Computed values

Calculations on KHg2 (space group Imma, orthorhombic) with anisotropic Eliashberg theory in PBEsol yield an anisotropic Eliashberg T_c of 2.2 K. Experimentally, it has a superconducting temperature of 1.2 K.

Calculations on SrLaCd2Ge2 (space group P-3m1) with DFT-r2SCAN yield a transport spin polarization (negative if minority spins dominate) of 0.0 %.

With DFT-HSE06, we obtain for NaZr2NbN4 (space group Cmmm, orthorhombic) a largest atomic magnetic moment of 0.12 μB and a J_s of 0.05 T.

With DFT-r2SCAN, we obtain for NaLaCo4B4 (space group P4/mmm, tetragonal) a mean atomic volume of 12.9 Å^3/atom.

Calculations on Li2NiF4 (space group I4/mmm, tetragonal) with r2SCAN+U yield a density of 3.62 g/cc and an energy relative to the most stable decomposition products of 38 meV per atom. In the lab, Li2NiF4 (inverse spinel, Fd-3m) shows a density of 3.44 g/cm³.

Calculations on LiMn3N (space group Pm-3m, cubic) with DFT-r2SCAN yield a calculated band gap of 0.00 eV.

Calculations on Tl9Te7 (space group C2/m, monoclinic) with DFT-r2SCAN yield a calculated band gap of 0.00 eV.

Calculations on InAlS3 (space group Cmc21) with r2SCAN+rVV10 yield a density of 3.55 g/cc, an energy relative to the most stable decomposition products of 3 meV per atom and a cohesive energy per atom of 4.14 eV per atom.

Calculations on Nb6ZnTe (space group Pm-3, cubic) with DFT-r2SCAN yield a mean atomic volume of 17.7 Å^3/atom.

With a learned potential, on a structure that the potential relaxed and DFT didn't, we obtain for ZrNb5As3Se11 (space group Cm, monoclinic) an equilibrium volume V_0 from ML force field relaxation only (no DFT relaxation) of 18.99 Å^3/atom, a ΔE_f with both energy and relaxation from an ML potential instead of DFT of -0.885 eV per atom and a machine-learned force field energy above the hull of competing phases (MLFF-optimised geometry, not optimised by DFT) of 51 meV per atom.

With r2SCAN with independent particles and HSE06's gap, at long wavelengths, we obtain for RbCuTiTe3 (space group Pnna, orthorhombic) (gap: HSE06, wavelength: 589, thickness: 50) a long-wavelength refractive index (IPA) of 2.66 and a zero-frequency birefringence at the independent-particle level of 0.338.

Calculations on Au2AgAl (space group Fm-3m, cubic) with DFT-r2SCAN yield a mean atomic volume of 16.7 Å^3/atom.

Calculations on Zr3OsGa5 (space group P-62m, hexagonal) with DFT-PBEsol yield a mean atomic volume of 17.1 Å^3/atom.

With DFT-r2SCAN, we obtain for ThIrSe (space group P4/nmm) a formation energy of -1.34 eV per atom.

Calculations on LaBi2O4Cl (space group P4/mmm, tetragonal) with G0W0@r2SCAN (with r2SCAN's spin-orbit coupling added) yield a calculated lowest direct energy gap at the G0W0 level including spin–orbit interaction of 2.70 eV and a calculated minimum direct gap minus fundamental gap from G0W0 with spin-orbit coupling of 0.31 eV.

Calculations on TeSe5 (space group C2, monoclinic) with DFT-r2SCAN yield a largest principal effective mass of holes of 0.42 mₑ, a VB1–VB2 splitting at the VBM of 0.41 eV, a smallest vertical gap to the next band up among states near the conduction band edge of 1.46 eV, a minimum energy spacing between the highest and second-highest valence bands near the band edge of 0.03 eV, a larger of the average electron and hole effective masses in r2SCAN of 0.30 mₑ and an electron–hole directional contrast (r2SCAN) of 1.2.

With r2SCAN, for the best-conducting or the mean polarisation, we obtain for Hf2S3 (space group C2/m, monoclinic) a lowest plasmon energy (best-conducting or mean polarization) of 20.92 eV.

Calculations on CsTaSeF4 (space group Ama2, orthorhombic) with evGW0 from r2SCAN yield a minimum direct band gap (evGW0) of 3.86 eV.

With DFT-r2SCAN, we obtain for NiRhZn2 (space group Fm-3m, cubic) a formation energy of -0.37 eV per atom.

Calculations on BaAl2O4 (space group P6322, hexagonal) with DD-RSH-CAM with spin-orbit coupling yield a calculated smallest vertical gap relative to the band gap E_g, both from DD-RSH-CAM of 0.15 eV.

Calculations on CuZn2AlS4 (space group I-4) (temperature: 300, bands: hse06, carriers: holes, doping: 19) with r2SCAN's bands fitted to HSE06's (with spin-orbit coupling) yield a band-gap energy of the bands employed, from HSE06 with spin-orbit coupling (SOC) of 3.04 eV.

Calculations on Ca3Ga2Si4 (space group P-62m, hexagonal) with DFT-r2SCAN yield a mean atomic volume of 21.0 Å^3/atom.

Calculations on Na2S2O8 (space group P-1) with DFT-r2SCAN (remark: without LO-TO splitting) yield a highest Γ-point phonon frequency of 1292 cm^-1.

Calculations on Na3Nb2O2(PO4)3 (space group Cc) with DFT-r2SCAN yield a total magnetic moment per atom of 0.00 μB per atom.